DFT results

Task: estimate the DFT (r2SCAN) result for Zr2ON2(20-1) (C2/m).
Answer: E_vac − E_VBM 6.14 eV

Task: estimate the DFT (r2SCAN) result for ZnCd2S3(100) (Imm2).
Answer: E_vac − E_VBM 6.25 eV

Q: What does r²SCAN+rVV10 give for NbKS2(0001) (P6_3/mmc)?
A: The E_vac − E_VBM is 2.15 eV.

Q: What does DFT (r2SCAN) give for clinopyroxene MnCaSi2O6(110)?
A: The E_vac − E_VBM is 5.29 eV.

Q: What does DFT (r2SCAN) give for the (010) surface plane of zinc tungsten oxide (ZnWO4) (P2/c)?
A: The E_vac − E_VBM is 7.46 eV.

Task: estimate the DFT (r2SCAN) result for WLu6O12(0001) (R-3).
Answer: E_vac − E_VBM 6.11 eV

Q: What does DFT (r2SCAN) give for the (10-11) surface of Ba3P2S8 (P-3m1)?
A: The E_vac − E_VBM is 5.41 eV.

Q: What does DFT (r2SCAN) give for calcite-type scandium orthoborate(10-14) (R-3c)?
A: The E_vac − E_VBM is 7.10 eV.

Q: What does r²SCAN+rVV10 give for BaSiSe3(001) (C2/m)?
A: The E_vac − E_VBM is 5.15 eV.

Q: What does DFT (r2SCAN) give for the (010) surface of BiGaO3 (Pcca)?
A: The E_vac − E_VBM is 4.89 eV.

Task: estimate the DFT (r2SCAN) result for MnMg3Te4(102) (I-42m).
Answer: E_vac − E_VBM 5.79 eV

Task: estimate the DFT (r2SCAN) result for the (111) surface plane of iron monouranate (FeUO4) (Pbcn).
Answer: E_vac − E_VBM 5.03 eV

Q: What does r²SCAN+rVV10 give for LaTlSe2(0001) (R-3m)?
A: The E_vac − E_VBM is 4.62 eV.

Q: What does r²SCAN+rVV10 give for SrH4P2O6(001) (P-1)?
A: The E_vac − E_VBM is 6.54 eV.

Task: estimate the DFT (r2SCAN) result for Zr2MgO5(310) (C2/c).
Answer: E_vac − E_VBM 6.68 eV

Task: estimate the DFT (r2SCAN) result for Mo2Ca3O7(100) (Cmc2_1).
Answer: E_vac − E_VBM 2.06 eV